In2Mg2IBr3Cl2 (Fmmm, no. 69)
functional: DFT-r2SCAN
heat of formation: -1.41 eV per atom

ordered Ga0.5Al0.5Sb (Pmc21, no. 26)
functional: BLYP
remark: doubtful: it includes the strain energy of another functional's geometry
heat of formation: -0.27 eV per atom

Be2Ge2P3Sb (C2, no. 5)
functional: PET-OMat-S (machine-learned potential)
heat of formation: -0.16 eV per atom

CaPdCuP2 (calcium palladium copper phosphide) (I-4m2, no. 119)
functional: DFT-r2SCAN
heat of formation: -0.81 eV per atom

Ti-Ni-Ga compound Ti2Ni2Ga (Cmmm, no. 65)
functional: DFT-PBEsol
heat of formation: -0.47 eV per atom

ZrCuIn2 (P4/mmm)
functional: DFT-HSE06
heat of formation: -0.29 eV per atom

PdBaTe2O6 (C2/c, no. 15)
functional: DFT (LDA)
remark: doubtful: it includes the strain energy of another functional's geometry
heat of formation: -1.63 eV per atom

V3S5Se (P3m1, no. 156)
functional: optPBE-vdW
heat of formation: -0.97 eV per atom

Na2InBiCl6 (R3)
functional: DFT (LDA)
remark: doubtful: it includes the strain energy of another functional's geometry
heat of formation: -1.41 eV per atom

ZrSnTe (P4/nmm)
functional: rSCAN
remark: doubtful: it includes the strain energy of another functional's geometry
heat of formation: -0.78 eV per atom

AlP (aluminum phosphide) (P42/mnm, no. 136)
functional: DFT-HSE06
remark: doubtful: it includes the strain energy of another functional's geometry
heat of formation: -0.66 eV per atom
measured: AlP (zincblende, F-43m): formation enthalpy -164.4 kJ/mol (298.15 K)

chalcopyrite MgSiAs2 (I-42d, no. 122)
functional: DFT (LDA)
heat of formation: -0.30 eV per atom

Y-Au-Ag-Mg compound YAuAgMg (F-43m, no. 216)
functional: DFT-r2SCAN
heat of formation: -0.57 eV per atom

Ta-Rh-Co compound TaRhCo (P63/mmc, no. 194)
functional: DFT-HSE06
heat of formation: -0.27 eV per atom

Al4GeSnO10 (Amm2)
functional: DFT-r2SCAN
heat of formation: -2.68 eV per atom

Pb2CdSn2S5 (lead cadmium tin sulfide) (R-3m, no. 166)
functional: optB86b-vdW
remark: doubtful: it includes the strain energy of another functional's geometry
heat of formation: -0.63 eV per atom